{"compound": "Pd-Cu-Ag compound Pd14CuAg", "space_group": "Amm2", "method": "r²SCAN", "Pd 4d partial density of states at the Fermi level per eV per Pd atom": 1.10, "Cu 3d partial density of states at the Fermi level per eV per Cu atom": 0.28, "Ag 4d partial density of states at the Fermi level per eV per Ag atom": 0.12}
{"compound": "Sn3GeTe4", "space_group": "P4/mmm", "method": "r2SCAN+rVV10", "Im ε_inter at ħω = 0.5 eV": 21, "Im ε_inter at ħω = 0.75 eV": 41, "Im ε_inter at ħω = 1 eV": 60, "Im ε_inter at ħω = 1.25 eV": 70, "Im ε_inter at ħω = 1.5 eV": 86, "Im ε_inter at ħω = 2 eV": 40}
{"compound": "Sr2Rh12Si7 (strontium rhodium silicide)", "space_group": "P-6", "method": "r²SCAN", "Rh 4d orbital occupancy per atom": 8.4, "centroid of the occupied Rh 4d PDOS (EF = 0) [eV]": -2.84, "Si 3p orbital occupancy per atom": 2.7, "centroid of the occupied Si 3p PDOS (EF = 0) [eV]": -4.04}
{"compound": "Ti4VO8 (titanium vanadium oxide)", "space_group": "P1", "method": "r2SCAN+U shifted to the HSE06 gap", "refractive index at 589 nm for light polarized at 27° to b": 2.60, "principal refractive index at 589 nm (17° from a)": 3.07, "refractive index at 64° from [001] at a wavelength of 589 nm": 3.52}
{"compound": "K2RuONBr5", "space_group": "Pnma", "method": "r2SCAN+rVV10", "energy separation ΔE to the next valence band [eV]": 0.00}
{"compound": "KNaV2O6 (potassium sodium vanadium oxide)", "space_group": "C2/c", "method": "r²SCAN", "magnitude of CQ(Na) [MHz]": 0.893, "max. NQR freq. (Na) [MHz]": 0.467, "electric field gradient Vzz at V [×10²¹ V/m²]": -4.19, "asymmetry parameter of the electric field gradient at V": 0.58, "magnitude of CQ(V) [MHz]": 5.27, "max. NQR freq. (V) [MHz]": 1.09}
{"compound": "AgAs3O8", "space_group": "C2/m", "method": "HSE06", "calculated smallest valence-to-conduction band separation at the same k-point [eV]": 2.33, "calculated band gap with SOC [eV]": 2.26}
{"compound": "CdSnAsP", "space_group": "Cc", "method": "r2SCAN+rVV10 shifted to the HSE06 gap", "long-wavelength limit of the optical refractive index n∞": 3.38, "electronic contribution to the dielectric constant": 11.4, "589 nm refractive index": 4.11, "long-wavelength birefringence": 0.041, "589 nm birefringence": 0.176, "lowest photon energy with direct absorption coefficient α_dir ≥ 1 μm⁻¹ [eV]": 0.88}